Computed values

monoclinic In2HgSe2Te2 (C2), substitutional lead impurity at the indium site (Pb_In) (site 1 of 2), 1 in 10; HSE12s; largest local spin magnetic moment μ_spin 0.141 Bohr magnetons